Simulation summary

* O vacancy with 2 F added, near the interface between amorphous SiO$_2$ and the amorphous InGaZnO$_4$ beneath it (model 2), within non-crystalline InGaZnO$_4$, 1.3 Å from interface no. 2: HISS (remark: one site in one model; shallow levels aren't counted) Fermi-level-independent charge state in the band gap of amorphous InGaZnO$_4$ 0.00 e